First-principles data

Within transition-state theory on optB88-vdW//r²SCAN+rVV10, the reaction [C2H3O2]* + Ru(acac)3 → acac* + [C2H3O2]Ru(acac)2 (Ru(acac)3 = tris(acetylacetonato)ruthenium) at a full inhibitor layer of acetic acid (bound by AcOH + OH* → C2H3O2* + H2O; 3.4 per nm²) on amorphous SiO2 surface with an OH density of 4.1 nm⁻² (1.45 nm² supercell, gas pressure 10 Pa) (remark: not checked against measurements; crowded by its periodic images; from a constrained structure, not a true saddle; one patch of a glass that a learned potential made; the slab has a lower form; with estimated vibrations) is found to have a log10(r_net / s⁻¹) per site at 150 °C, competing reactions neglected of -18.8, a log10(r_net / s⁻¹) per site at 250 °C, competing reactions neglected of -13.4 and a log10(r_net / s⁻¹) per site at 350 °C, competing reactions neglected of -11.7. The reaction N-H* + HfCl4 → N-HfCl3* + HCl on β-Si3N4(0001) with 6.0 OH and 6.0 NH per nm² (1.50 nm² cell, gas at 10 Pa) was studied in transition-state theory on r²SCAN+rVV10 (remark: this method missed its lab check on sticking probabilities; a higher saddle may lie on the way; a lower path may exist; includes a surface proton's move; other bonds change too; the slab has a lower form; with estimated vibrations), where its log10(r_net / s⁻¹) per site at 150 °C, competing reactions neglected equals -17.6, its log10(r_net / s⁻¹) per site at 250 °C, competing reactions neglected equals -12.1, its log10(r_net / s⁻¹) per site at 350 °C, competing reactions neglected equals -9.9 and its log10(r_net / s⁻¹) per site at 450 °C, competing reactions neglected equals -8.6. The reaction [C6H15O3Si]* + Hf(OtBu)4 → OtBu* + [C6H15O3Si]Hf(OtBu)3* (Hf(OtBu)4 = tetrakis(tert-butoxo)hafnium) at a full inhibitor layer of trimethoxy(propyl)silane (bound by Si(nPr)(OMe)3 → SiC6H15O3* + ½ H2; 1.9 per nm²), less one molecule per cell, on clean Ru(0001) (1.57 nm² supercell, gas pressure 10 Pa) was studied in transition-state theory on rev-vdW-DF2//r²SCAN+rVV10 (remark: not checked against measurements; an unconfirmed saddle; other bonds change too; with estimated vibrations), where its log10(r_net / s⁻¹) per site at 150 °C, competing reactions neglected equals -20.3, its log10(r_net / s⁻¹) per site at 250 °C, competing reactions neglected equals -17.4 and its log10(r_net / s⁻¹) per site at 350 °C, competing reactions neglected equals -15.4. The reaction O-H* + HfCp2Me2 → O-Hf(C5H5)2Me* + CH4 (HfCp2Me2 = bis(cyclopentadienyl)dimethylhafnium) at a full inhibitor layer of butanethiol (bound by BuSH + OH* → C4H9S* + H2O; 3.3 per nm²) on amorphous HfO2 surface with an OH density of 6.7 nm⁻² (1.19 nm² supercell, gas pressure 10 Pa) was studied in transition-state theory on ωB97M-V//r²SCAN+rVV10 (remark: not checked against measurements; a spectator ligand has slipped on or left its metal; a surface atom is drawn up, over an unknown barrier; an unconfirmed saddle; one patch of a glass that a learned potential made; the separated products may be too high; with estimated vibrations), where its log10(r_net / s⁻¹) per site at 150 °C, competing reactions neglected equals -24.9, its log10(r_net / s⁻¹) per site at 250 °C, competing reactions neglected equals -20.7 and its log10(r_net / s⁻¹) per site at 350 °C, competing reactions neglected equals -17.8.